Simulation summary

Within RPBE on rescaled r²SCAN geometries, (111) cleavage through a layer of substitutional Ni on Au sites in cubic Au (Fm-3m) (3.39 Ni atoms/nm² (1 per 4 primitive surface cells), charge-neutral supercell, cleaved between atomic layers 2.38 Å apart) (remark: the same calculation in r2SCAN missed its lab check; may be of another magnetic state) is found to have a relaxed ΔW_sep per Ni atom (bulk-to-surface E_seg, negative if embrittling) of 0.46 eV and a relative shift of the relaxed separation work from the pure-crystal value of 22.5 %.